Relaxed structures from a DFT study of the ligand transfer F* + Si(CH3)4 → CH3* + SiF(CH3)3, which hands CH3 to a top Sn atom (originally bonded to 5 O and 1 F) on fluorinated rutile SnO2(110), with 9.3 F per nm²

They can include metastable forms and reference structures, such as a clean host or a free molecule. Learned potentials proposed many of the starting structures, and made any amorphous part.

A slab (C4F24H12O84SiSn48), relaxed in r2SCAN+rVV10 with the first 78 atoms held:
173
Lattice="11.7086 0 0 4.0184 10.9974 0 0 0 32.5" pbc="T T F"
F 2.622 1.834 6.001
F 5.241 3.667 6.001
F 7.865 5.499 6.001
F 10.487 7.33 6.001
F 13.108 9.16 6.001
F 4.019 10.996 6
F 7.162 0.92 6.77
F 9.783 2.751 6.77
F 12.404 4.586 6.769
F 3.317 6.419 6.77
F 5.939 8.251 6.77
F 8.559 10.085 6.769
Sn 11.705 0.003 7.896
Sn 2.618 1.837 7.897
Sn 5.239 3.67 7.898
Sn 7.86 5.502 7.898
Sn 10.481 7.336 7.897
Sn 13.102 9.168 7.897
O 9.626 0.187 8.003
O 4.697 1.655 8.011
O 12.247 2.02 8.004
O 7.318 3.487 8.01
O 3.159 3.853 8.006
O 9.939 5.321 8.011
O 5.781 5.686 8.006
O 12.56 7.154 8.012
O 8.402 7.519 8.005
O 3.473 8.987 8.01
O 11.023 9.352 8.005
O 6.094 10.82 8.011
Sn 5.851 0.004 8.1
Sn 8.472 1.837 8.101
Sn 11.093 3.67 8.098
Sn 13.714 5.503 8.1
Sn 4.627 7.336 8.1
Sn 7.248 9.169 8.099
O 7.161 0.921 9.353
O 9.782 2.755 9.352
O 12.402 4.587 9.352
O 3.316 6.42 9.352
O 5.937 8.254 9.352
O 8.558 10.087 9.352
O 11.704 0.006 9.982
O 2.617 1.838 9.983
O 5.239 3.671 9.983
O 7.86 5.503 9.983
O 10.481 7.336 9.983
O 13.102 9.17 9.983
Sn 1.308 0.92 11.277
Sn 3.929 2.753 11.277
Sn 6.55 4.586 11.278
Sn 9.171 6.419 11.278
Sn 11.792 8.252 11.277
Sn 14.413 10.085 11.277
O 9.217 0.772 11.363
Sn 7.162 0.921 11.416
O 5.106 1.071 11.364
O 11.839 2.604 11.364
Sn 9.783 2.753 11.415
O 7.727 2.903 11.363
O 2.751 4.437 11.364
Sn 12.404 4.586 11.414
O 10.348 4.736 11.364
O 5.373 6.27 11.362
Sn 3.317 6.42 11.415
O 12.969 6.569 11.362
O 7.994 8.103 11.363
Sn 5.938 8.252 11.415
O 3.882 8.402 11.363
O 10.614 9.936 11.362
Sn 8.559 10.085 11.415
O 6.503 10.235 11.362
O 11.706 0.004 12.594
O 2.618 1.837 12.595
O 5.239 3.671 12.595
O 7.86 5.504 12.595
O 10.482 7.336 12.595
O 13.102 9.169 12.594
O 7.161 0.92 13.455
O 9.783 2.753 13.454
O 12.405 4.587 13.454
O 3.317 6.419 13.455
O 5.937 8.253 13.455
O 8.559 10.085 13.455
Sn 11.705 0.004 14.631
Sn 2.617 1.837 14.63
Sn 5.239 3.67 14.632
Sn 7.86 5.503 14.634
Sn 10.481 7.336 14.631
Sn 13.103 9.169 14.63
O 9.65 0.154 14.688
O 4.673 1.688 14.687
O 12.27 1.987 14.688
O 7.295 3.521 14.684
O 3.182 3.819 14.69
O 9.916 5.354 14.684
O 5.804 5.653 14.688
O 12.538 7.187 14.687
O 8.425 7.486 14.688
O 3.45 9.02 14.686
O 11.047 9.319 14.69
O 6.07 10.852 14.686
Sn 5.85 0.005 14.772
Sn 8.472 1.838 14.77
Sn 11.093 3.671 14.769
Sn 13.714 5.504 14.772
Sn 4.627 7.336 14.772
Sn 7.248 9.169 14.772
O 7.161 0.924 16.068
O 9.782 2.756 16.066
O 12.401 4.588 16.068
O 3.315 6.423 16.068
O 5.936 8.255 16.069
O 8.556 10.089 16.068
O 11.707 0.002 16.698
O 2.616 1.832 16.695
O 5.241 3.666 16.695
O 7.863 5.499 16.698
O 10.485 7.332 16.694
O 13.108 9.169 16.695
Sn 1.307 0.918 17.949
Sn 3.925 2.751 17.942
Sn 11.795 8.255 17.942
Sn 14.415 10.085 17.949
O 9.243 0.74 18.049
O 11.86 2.57 18.049
O 2.77 4.403 18.042
Sn 6.547 4.584 17.952
O 5.393 6.236 18.041
Sn 9.174 6.422 17.951
O 8.019 8.072 18.04
O 10.641 9.906 18.041
O 5.082 1.101 18.053
Sn 9.784 2.753 18.148
O 7.705 2.935 18.055
O 10.325 4.768 18.055
O 12.948 6.602 18.053
O 3.861 8.434 18.06
O 6.479 10.265 18.06
Sn 7.162 0.92 18.153
Sn 12.404 4.587 18.153
Sn 3.317 6.417 18.154
Sn 5.941 8.248 18.154
Sn 8.561 10.084 18.154
F 11.704 0.007 19.284
F 2.614 1.837 19.279
F 5.219 3.666 19.273
F 7.85 5.519 19.266
F 10.492 7.353 19.272
F 13.104 9.172 19.279
F 7.177 0.925 20.055
F 9.778 2.76 20.054
F 12.394 4.577 20.055
F 3.329 6.402 20.055
F 5.96 8.221 20.055
F 8.572 10.067 20.054
H 7.403 3.465 20.988
H 9.936 5.242 20.996
H 6.403 4.901 21.402
H 8.92 6.667 21.408
C 6.99 4.068 21.802
C 9.502 5.832 21.809
H 6.313 3.426 22.369
H 10.333 6.25 22.382
H 9.817 2.699 22.659
Si 8.404 4.721 22.851
C 9.411 3.283 23.488
H 7.096 6.571 23.869
H 8.797 2.619 24.1
H 10.248 3.632 24.097
C 7.685 5.736 24.255
H 7.033 5.124 24.881
H 8.479 6.145 24.884

A slab (C4F24H12O84SiSn48), relaxed in r2SCAN+rVV10 with the first 78 atoms held:
173
Lattice="11.7086 0 0 4.0184 10.9974 0 0 0 32.5" pbc="T T F"
F 2.622 1.834 6.001
F 5.241 3.667 6.001
F 7.865 5.499 6.001
F 10.487 7.33 6.001
F 13.108 9.16 6.001
F 4.019 10.996 6
F 7.162 0.92 6.77
F 9.783 2.751 6.77
F 12.404 4.586 6.769
F 3.317 6.419 6.77
F 5.939 8.251 6.77
F 8.559 10.085 6.769
Sn 11.705 0.003 7.896
Sn 2.618 1.837 7.897
Sn 5.239 3.67 7.898
Sn 7.86 5.502 7.898
Sn 10.481 7.336 7.897
Sn 13.102 9.168 7.897
O 9.626 0.187 8.003
O 4.697 1.655 8.011
O 12.247 2.02 8.004
O 7.318 3.487 8.01
O 3.159 3.853 8.006
O 9.939 5.321 8.011
O 5.781 5.686 8.006
O 12.56 7.154 8.012
O 8.402 7.519 8.005
O 3.473 8.987 8.01
O 11.023 9.352 8.005
O 6.094 10.82 8.011
Sn 5.851 0.004 8.1
Sn 8.472 1.837 8.101
Sn 11.093 3.67 8.098
Sn 13.714 5.503 8.1
Sn 4.627 7.336 8.1
Sn 7.248 9.169 8.099
O 7.161 0.921 9.353
O 9.782 2.755 9.352
O 12.402 4.587 9.352
O 3.316 6.42 9.352
O 5.937 8.254 9.352
O 8.558 10.087 9.352
O 11.704 0.006 9.982
O 2.617 1.838 9.983
O 5.239 3.671 9.983
O 7.86 5.503 9.983
O 10.481 7.336 9.983
O 13.102 9.17 9.983
Sn 1.308 0.92 11.277
Sn 3.929 2.753 11.277
Sn 6.55 4.586 11.278
Sn 9.171 6.419 11.278
Sn 11.792 8.252 11.277
Sn 14.413 10.085 11.277
O 9.217 0.772 11.363
Sn 7.162 0.921 11.416
O 5.106 1.071 11.364
O 11.839 2.604 11.364
Sn 9.783 2.753 11.415
O 7.727 2.903 11.363
O 2.751 4.437 11.364
Sn 12.404 4.586 11.414
O 10.348 4.736 11.364
O 5.373 6.27 11.362
Sn 3.317 6.42 11.415
O 12.969 6.569 11.362
O 7.994 8.103 11.363
Sn 5.938 8.252 11.415
O 3.882 8.402 11.363
O 10.614 9.936 11.362
Sn 8.559 10.085 11.415
O 6.503 10.235 11.362
O 11.706 0.004 12.594
O 2.618 1.837 12.595
O 5.239 3.671 12.595
O 7.86 5.504 12.595
O 10.482 7.336 12.595
O 13.102 9.169 12.594
O 7.161 0.921 13.455
O 9.782 2.754 13.455
O 12.403 4.587 13.454
O 3.316 6.421 13.454
O 5.938 8.254 13.455
O 8.558 10.086 13.455
Sn 11.704 0.004 14.63
Sn 2.618 1.838 14.631
Sn 5.239 3.671 14.634
Sn 7.86 5.503 14.632
Sn 10.482 7.337 14.631
Sn 13.102 9.169 14.632
O 9.649 0.154 14.686
O 4.674 1.688 14.688
O 12.27 1.986 14.686
O 7.295 3.521 14.688
O 3.183 3.82 14.685
O 9.916 5.354 14.69
O 5.804 5.653 14.685
O 12.538 7.187 14.688
O 8.426 7.486 14.687
O 3.449 9.019 14.688
O 11.047 9.319 14.687
O 6.07 10.852 14.69
Sn 5.851 0.005 14.772
Sn 8.472 1.838 14.772
Sn 11.093 3.67 14.772
Sn 13.715 5.503 14.77
Sn 4.627 7.336 14.77
Sn 7.248 9.169 14.772
O 7.163 0.92 16.069
O 9.784 2.752 16.068
O 12.406 4.586 16.067
O 3.317 6.418 16.067
O 5.938 8.25 16.068
O 8.561 10.083 16.068
O 11.699 0.004 16.695
O 2.616 1.841 16.694
O 5.237 3.674 16.698
O 7.858 5.506 16.695
O 10.484 7.34 16.696
O 13.101 9.171 16.698
Sn 1.304 0.918 17.941
Sn 9.174 6.422 17.943
Sn 11.792 8.255 17.949
Sn 14.411 10.086 17.95
O 5.08 1.102 18.043
O 11.86 2.572 18.048
Sn 3.925 2.752 17.952
O 7.707 2.938 18.046
Sn 6.553 4.589 17.952
O 10.328 4.77 18.044
O 6.477 10.264 18.041
O 9.237 0.738 18.057
O 2.774 4.406 18.055
O 5.394 6.238 18.055
O 12.948 6.604 18.051
O 8.018 8.072 18.051
O 3.857 8.434 18.052
O 10.638 9.905 18.059
Sn 7.158 0.925 18.155
Sn 9.783 2.755 18.153
Sn 12.403 4.587 18.152
Sn 3.316 6.421 18.15
Sn 5.938 8.252 18.153
Sn 8.557 10.087 18.153
F 11.704 0.002 19.278
F 2.606 1.82 19.271
F 5.249 3.657 19.266
F 7.879 5.509 19.273
F 10.484 7.336 19.279
F 13.103 9.167 19.284
F 7.141 0.95 20.056
F 9.784 2.759 20.053
F 12.412 4.595 20.053
F 3.322 6.411 20.056
F 5.929 8.245 20.055
F 8.545 10.105 20.054
H 3.149 3.976 21.01
H 5.711 5.721 21.042
H 4.146 2.518 21.353
H 6.692 4.251 21.375
C 3.582 3.347 21.793
C 6.123 5.072 21.821
H 2.754 2.917 22.36
H 6.819 5.674 22.409
H 3.345 6.44 22.803
Si 4.721 4.386 22.863
C 3.756 5.809 23.594
H 6.007 2.454 23.744
C 5.45 3.281 24.191
H 2.925 5.45 24.206
H 4.399 6.43 24.222
H 4.663 2.857 24.818
H 6.134 3.84 24.833

A slab (C4F24H12O84SiSn48), relaxed in r2SCAN+rVV10 with the first 78 atoms held:
173
Lattice="11.7086 0 0 4.0184 10.9974 0 0 0 32.5" pbc="T T F"
F 2.622 1.834 6.001
F 5.241 3.667 6.001
F 7.865 5.499 6.001
F 10.487 7.33 6.001
F 13.108 9.16 6.001
F 4.019 10.996 6
F 7.162 0.92 6.77
F 9.783 2.751 6.77
F 12.404 4.586 6.769
F 3.317 6.419 6.77
F 5.939 8.251 6.77
F 8.559 10.085 6.769
Sn 11.705 0.003 7.896
Sn 2.618 1.837 7.897
Sn 5.239 3.67 7.898
Sn 7.86 5.502 7.898
Sn 10.481 7.336 7.897
Sn 13.102 9.168 7.897
O 9.626 0.187 8.003
O 4.697 1.655 8.011
O 12.247 2.02 8.004
O 7.318 3.487 8.01
O 3.159 3.853 8.006
O 9.939 5.321 8.011
O 5.781 5.686 8.006
O 12.56 7.154 8.012
O 8.402 7.519 8.005
O 3.473 8.987 8.01
O 11.023 9.352 8.005
O 6.094 10.82 8.011
Sn 5.851 0.004 8.1
Sn 8.472 1.837 8.101
Sn 11.093 3.67 8.098
Sn 13.714 5.503 8.1
Sn 4.627 7.336 8.1
Sn 7.248 9.169 8.099
O 7.161 0.921 9.353
O 9.782 2.755 9.352
O 12.402 4.587 9.352
O 3.316 6.42 9.352
O 5.937 8.254 9.352
O 8.558 10.087 9.352
O 11.704 0.006 9.982
O 2.617 1.838 9.983
O 5.239 3.671 9.983
O 7.86 5.503 9.983
O 10.481 7.336 9.983
O 13.102 9.17 9.983
Sn 1.308 0.92 11.277
Sn 3.929 2.753 11.277
Sn 6.55 4.586 11.278
Sn 9.171 6.419 11.278
Sn 11.792 8.252 11.277
Sn 14.413 10.085 11.277
O 9.217 0.772 11.363
Sn 7.162 0.921 11.416
O 5.106 1.071 11.364
O 11.839 2.604 11.364
Sn 9.783 2.753 11.415
O 7.727 2.903 11.363
O 2.751 4.437 11.364
Sn 12.404 4.586 11.414
O 10.348 4.736 11.364
O 5.373 6.27 11.362
Sn 3.317 6.42 11.415
O 12.969 6.569 11.362
O 7.994 8.103 11.363
Sn 5.938 8.252 11.415
O 3.882 8.402 11.363
O 10.614 9.936 11.362
Sn 8.559 10.085 11.415
O 6.503 10.235 11.362
O 11.706 0.004 12.594
O 2.618 1.837 12.595
O 5.239 3.671 12.595
O 7.86 5.504 12.595
O 10.482 7.336 12.595
O 13.102 9.169 12.594
O 7.159 0.922 13.454
O 9.782 2.756 13.453
O 12.404 4.59 13.454
O 3.316 6.421 13.456
O 5.937 8.254 13.456
O 8.557 10.087 13.455
Sn 11.703 0.005 14.633
Sn 2.617 1.839 14.63
Sn 5.238 3.672 14.632
Sn 7.859 5.505 14.632
Sn 10.48 7.337 14.63
Sn 13.103 9.171 14.633
O 9.648 0.156 14.682
O 4.673 1.689 14.69
O 12.27 1.987 14.688
O 7.294 3.522 14.689
O 3.183 3.821 14.686
O 9.915 5.355 14.689
O 5.803 5.653 14.688
O 12.536 7.188 14.693
O 8.424 7.486 14.687
O 3.449 9.02 14.687
O 11.046 9.319 14.688
O 6.069 10.854 14.693
Sn 5.85 0.005 14.772
Sn 8.47 1.838 14.767
Sn 11.094 3.672 14.768
Sn 13.714 5.505 14.773
Sn 4.626 7.337 14.772
Sn 7.247 9.17 14.773
O 7.164 0.92 16.067
O 9.782 2.753 16.062
O 12.405 4.584 16.068
O 3.317 6.419 16.07
O 5.937 8.251 16.07
O 8.56 10.083 16.068
O 11.694 0.006 16.7
O 2.617 1.846 16.694
O 5.235 3.675 16.698
O 7.857 5.507 16.698
O 10.475 7.34 16.695
O 13.104 9.179 16.699
Sn 1.308 0.923 17.938
Sn 6.546 4.591 17.948
Sn 9.168 6.422 17.949
Sn 11.789 8.253 17.939
O 5.08 1.106 18.043
O 11.857 2.573 18.048
Sn 3.927 2.757 17.95
O 7.703 2.94 18.042
O 10.323 4.773 18.042
O 12.942 6.599 18.043
Sn 14.41 10.088 17.969
O 6.482 10.27 18.038
O 9.238 0.744 18.067
Sn 9.78 2.761 18.138
O 2.773 4.407 18.057
O 5.393 6.241 18.056
O 8.014 8.072 18.055
O 3.856 8.438 18.051
O 10.636 9.908 18.054
Sn 7.156 0.925 18.15
Sn 12.403 4.587 18.153
Sn 3.313 6.424 18.156
Sn 5.935 8.257 18.154
Sn 8.557 10.088 18.153
F 0.02 0.009 19.281
F 2.616 1.837 19.276
F 5.243 3.669 19.284
F 7.861 5.501 19.282
F 10.48 7.337 19.278
F 13.091 9.147 19.278
F 9.77 2.78 20.044
F 7.145 0.951 20.053
F 12.384 4.576 20.055
F 3.303 6.432 20.055
F 5.93 8.271 20.055
F 8.554 10.097 20.053
H 9.63 0.397 20.796
H 14.625 10.218 21.741
C 13.721 10.831 21.73
H 12.843 10.19 21.824
H 8.222 2.745 21.992
H 11.327 2.677 21.992
C 8.206 2.204 22.94
H 12.177 1.526 23.035
H 7.295 1.602 22.965
C 11.285 2.152 22.95
Si 9.727 1.137 23.1
H 8.148 2.939 23.747
H 11.34 2.911 23.736
C 9.708 0.218 24.741
H 12.832 10.597 24.833
H 14.601 10.57 24.841
H 9.715 0.935 25.565

A slab (CF23H3O84Sn48), relaxed in r2SCAN+rVV10 with the first 78 atoms held:
159
Lattice="11.7086 0 0 4.0184 10.9974 0 0 0 32.5" pbc="T T F"
F 2.622 1.834 6.001
F 5.241 3.667 6.001
F 7.865 5.499 6.001
F 10.487 7.33 6.001
F 13.108 9.16 6.001
F 4.019 10.996 6
F 7.162 0.92 6.77
F 9.783 2.751 6.77
F 12.404 4.586 6.769
F 3.317 6.419 6.77
F 5.939 8.251 6.77
F 8.559 10.085 6.769
Sn 11.705 0.003 7.896
Sn 2.618 1.837 7.897
Sn 5.239 3.67 7.898
Sn 7.86 5.502 7.898
Sn 10.481 7.336 7.897
Sn 13.102 9.168 7.897
O 9.626 0.187 8.003
O 4.697 1.655 8.011
O 12.247 2.02 8.004
O 7.318 3.487 8.01
O 3.159 3.853 8.006
O 9.939 5.321 8.011
O 5.781 5.686 8.006
O 12.56 7.154 8.012
O 8.402 7.519 8.005
O 3.473 8.987 8.01
O 11.023 9.352 8.005
O 6.094 10.82 8.011
Sn 5.851 0.004 8.1
Sn 8.472 1.837 8.101
Sn 11.093 3.67 8.098
Sn 13.714 5.503 8.1
Sn 4.627 7.336 8.1
Sn 7.248 9.169 8.099
O 7.161 0.921 9.353
O 9.782 2.755 9.352
O 12.402 4.587 9.352
O 3.316 6.42 9.352
O 5.937 8.254 9.352
O 8.558 10.087 9.352
O 11.704 0.006 9.982
O 2.617 1.838 9.983
O 5.239 3.671 9.983
O 7.86 5.503 9.983
O 10.481 7.336 9.983
O 13.102 9.17 9.983
Sn 1.308 0.92 11.277
Sn 3.929 2.753 11.277
Sn 6.55 4.586 11.278
Sn 9.171 6.419 11.278
Sn 11.792 8.252 11.277
Sn 14.413 10.085 11.277
O 9.217 0.772 11.363
Sn 7.162 0.921 11.416
O 5.106 1.071 11.364
O 11.839 2.604 11.364
Sn 9.783 2.753 11.415
O 7.727 2.903 11.363
O 2.751 4.437 11.364
Sn 12.404 4.586 11.414
O 10.348 4.736 11.364
O 5.373 6.27 11.362
Sn 3.317 6.42 11.415
O 12.969 6.569 11.362
O 7.994 8.103 11.363
Sn 5.938 8.252 11.415
O 3.882 8.402 11.363
O 10.614 9.936 11.362
Sn 8.559 10.085 11.415
O 6.503 10.235 11.362
O 11.706 0.004 12.594
O 2.618 1.837 12.595
O 5.239 3.671 12.595
O 7.86 5.504 12.595
O 10.482 7.336 12.595
O 13.102 9.169 12.594
O 9.779 2.749 13.429
O 12.423 4.603 13.446
O 5.93 8.244 13.446
O 7.141 0.901 13.455
O 3.318 6.424 13.46
O 8.573 10.092 13.452
Sn 0.001 0.002 14.614
Sn 7.863 5.498 14.615
Sn 10.477 7.339 14.629
Sn 13.103 9.171 14.631
O 9.652 0.156 14.664
O 4.68 1.681 14.679
Sn 2.632 1.848 14.683
Sn 8.447 1.817 14.72
O 12.275 1.993 14.7
O 7.285 3.515 14.7
Sn 5.225 3.66 14.687
Sn 11.112 3.682 14.707
O 3.179 3.829 14.675
O 9.924 5.349 14.655
O 5.804 5.643 14.732
O 12.535 7.189 14.695
O 8.424 7.476 14.669
O 3.448 9.02 14.683
Sn 7.249 9.168 14.736
O 11.05 9.317 14.7
O 6.074 10.866 14.706
Sn 5.855 0.008 14.826
Sn 13.718 5.51 14.784
Sn 4.626 7.335 14.784
O 9.765 2.775 15.952
O 5.929 8.293 16.039
O 8.563 10.027 16.039
O 7.219 0.916 16.109
O 12.387 4.582 16.074
O 3.3 6.423 16.076
O 11.663 0.021 16.668
O 7.919 5.497 16.668
O 10.497 7.286 16.695
O 13.098 9.195 16.7
O 2.637 1.913 16.771
O 5.2 3.619 16.782
O 5.081 1.04 17.83
Sn 1.28 0.929 17.875
Sn 9.747 2.789 17.924
Sn 6.542 4.653 17.864
O 5.396 6.322 17.922
Sn 11.799 8.234 17.934
O 11.741 2.582 18.033
Sn 9.163 6.445 17.962
O 8.004 8.079 18.019
O 3.837 8.451 18.035
O 10.636 9.852 18.032
Sn 14.408 10.097 17.951
O 6.476 10.283 18.017
O 9.293 0.808 18.142
O 7.758 2.999 18.123
O 2.78 4.398 18.142
O 10.29 4.75 18.129
O 12.95 6.588 18.069
Sn 5.921 8.296 18.129
Sn 8.552 10.082 18.112
Sn 12.423 4.566 18.166
Sn 3.338 6.41 18.162
Sn 7.117 0.914 18.262
Sn 3.954 2.71 18.299
F 2.178 1.897 19.325
F 5.38 4.082 19.332
F 7.844 5.567 19.259
F 10.491 7.316 19.288
F 13.082 9.204 19.284
F 4.016 10.992 19.258
F 5.933 8.262 20.03
F 8.599 10.043 20.019
F 4.392 2.108 20.082
F 12.274 4.532 20.065
F 3.336 6.488 20.06
C 7.153 0.939 20.398
H 6.328 0.316 20.734
H 8.115 0.547 20.723
H 7.002 1.965 20.722

A slab (C4F24H12O84SiSn48), relaxed in r2SCAN+rVV10 with the first 78 atoms held:
173
Lattice="11.7086 0 0 4.0184 10.9974 0 0 0 32.5" pbc="T T F"
F 2.622 1.834 6.001
F 5.241 3.667 6.001
F 7.865 5.499 6.001
F 10.487 7.33 6.001
F 13.108 9.16 6.001
F 4.019 10.996 6
F 7.162 0.92 6.77
F 9.783 2.751 6.77
F 12.404 4.586 6.769
F 3.317 6.419 6.77
F 5.939 8.251 6.77
F 8.559 10.085 6.769
Sn 11.705 0.003 7.896
Sn 2.618 1.837 7.897
Sn 5.239 3.67 7.898
Sn 7.86 5.502 7.898
Sn 10.481 7.336 7.897
Sn 13.102 9.168 7.897
O 9.626 0.187 8.003
O 4.697 1.655 8.011
O 12.247 2.02 8.004
O 7.318 3.487 8.01
O 3.159 3.853 8.006
O 9.939 5.321 8.011
O 5.781 5.686 8.006
O 12.56 7.154 8.012
O 8.402 7.519 8.005
O 3.473 8.987 8.01
O 11.023 9.352 8.005
O 6.094 10.82 8.011
Sn 5.851 0.004 8.1
Sn 8.472 1.837 8.101
Sn 11.093 3.67 8.098
Sn 13.714 5.503 8.1
Sn 4.627 7.336 8.1
Sn 7.248 9.169 8.099
O 7.161 0.921 9.353
O 9.782 2.755 9.352
O 12.402 4.587 9.352
O 3.316 6.42 9.352
O 5.937 8.254 9.352
O 8.558 10.087 9.352
O 11.704 0.006 9.982
O 2.617 1.838 9.983
O 5.239 3.671 9.983
O 7.86 5.503 9.983
O 10.481 7.336 9.983
O 13.102 9.17 9.983
Sn 1.308 0.92 11.277
Sn 3.929 2.753 11.277
Sn 6.55 4.586 11.278
Sn 9.171 6.419 11.278
Sn 11.792 8.252 11.277
Sn 14.413 10.085 11.277
O 9.217 0.772 11.363
Sn 7.162 0.921 11.416
O 5.106 1.071 11.364
O 11.839 2.604 11.364
Sn 9.783 2.753 11.415
O 7.727 2.903 11.363
O 2.751 4.437 11.364
Sn 12.404 4.586 11.414
O 10.348 4.736 11.364
O 5.373 6.27 11.362
Sn 3.317 6.42 11.415
O 12.969 6.569 11.362
O 7.994 8.103 11.363
Sn 5.938 8.252 11.415
O 3.882 8.402 11.363
O 10.614 9.936 11.362
Sn 8.559 10.085 11.415
O 6.503 10.235 11.362
O 11.706 0.004 12.594
O 2.618 1.837 12.595
O 5.239 3.671 12.595
O 7.86 5.504 12.595
O 10.482 7.336 12.595
O 13.102 9.169 12.594
O 7.161 0.922 13.468
O 9.771 2.748 13.456
O 12.405 4.588 13.451
O 3.316 6.418 13.454
O 5.938 8.251 13.451
O 8.569 10.093 13.456
Sn 11.704 0.004 14.632
Sn 2.618 1.837 14.627
Sn 5.238 3.67 14.63
Sn 7.861 5.504 14.629
Sn 10.479 7.335 14.625
Sn 13.105 9.171 14.633
O 9.65 0.154 14.687
O 4.673 1.69 14.695
O 12.27 1.986 14.681
O 7.293 3.522 14.697
O 3.182 3.821 14.682
O 9.916 5.353 14.676
O 5.804 5.653 14.685
O 12.537 7.186 14.687
O 8.424 7.487 14.675
O 3.453 9.018 14.675
O 11.049 9.316 14.698
O 6.071 10.853 14.681
Sn 5.861 0.01 14.799
Sn 8.464 1.831 14.802
Sn 11.091 3.668 14.758
Sn 13.713 5.503 14.77
Sn 4.628 7.337 14.768
Sn 7.25 9.171 14.758
O 7.161 0.92 16.122
O 9.792 2.76 16.062
O 12.402 4.583 16.063
O 3.318 6.42 16.065
O 5.939 8.253 16.063
O 8.55 10.08 16.06
O 2.606 1.848 16.687
O 5.228 3.681 16.693
O 7.859 5.525 16.69
O 10.473 7.313 16.683
O 13.122 9.166 16.692
O 4.025 10.988 16.693
Sn 1.309 0.922 17.934
Sn 3.924 2.752 17.937
Sn 6.552 4.592 17.927
Sn 11.786 8.245 17.907
O 9.281 0.746 18.037
O 7.72 2.968 18.027
Sn 9.169 6.418 17.952
O 12.948 6.598 18.039
O 10.615 9.872 18.03
Sn 14.421 10.089 17.97
O 6.484 10.265 18.047
O 5.047 1.097 18.05
O 11.863 2.578 18.057
Sn 9.788 2.758 18.14
O 2.777 4.406 18.057
Sn 12.404 4.588 18.148
O 10.326 4.77 18.057
O 5.391 6.238 18.053
Sn 3.314 6.42 18.145
O 8.013 8.067 18.055
Sn 5.937 8.254 18.146
O 3.858 8.433 18.063
Sn 8.554 10.08 18.135
Sn 7.166 0.919 18.27
F 13.06 9.157 19.246
F 0.044 0.008 19.271
F 2.607 1.845 19.276
F 5.254 3.657 19.276
F 7.85 5.514 19.282
F 10.489 7.325 19.271
F 9.725 2.745 20.049
F 8.57 10.081 20.049
F 12.408 4.609 20.052
F 3.307 6.429 20.053
F 5.934 8.246 20.051
C 7.191 0.909 20.402
H 6.328 0.338 20.737
H 8.133 0.459 20.709
H 7.148 1.944 20.735
H 13.018 7.352 21.281
F 14.203 10.262 21.273
H 11.779 8.552 21.729
H 4.242 7.846 21.923
C 12.683 8.036 22.064
Si 14.019 9.241 22.53
C 3.945 8.423 22.802
H 12.405 7.423 22.925
H 4.729 9.157 23.001
H 3.9 7.74 23.653
H 12.555 10.819 23.751
C 13.501 10.312 23.957
H 10.234 0.079 24.164
H 13.368 9.718 24.864
